When Ti₂B₂C (space group P6₃/mmc) is calculated with r2SCAN, the resistivity at 300 K of a square wire 8 nm wide in r2SCAN is 27.3 μΩ cm.
When Ca₃N (space group P-3m1) is calculated with r2SCAN, the resistivity at 300 K of a square wire 8 nm wide in r2SCAN is 16.1 μΩ cm and the product of density and phonon-limited resistivity at 300 K is 17.8 μΩ cm g/cm³.
We ran r2SCAN on Ti3SiC2 (space group P63/mmc) and found that its resistivity at 300 K of a square wire 8 nm wide in r2SCAN is 33.0 μΩ cm.
When Ta₂V₃Ge (space group P6₃/mmc) is calculated with r2SCAN, the resistivity at 300 K of a square wire 8 nm wide in r2SCAN is 88.0 μΩ cm.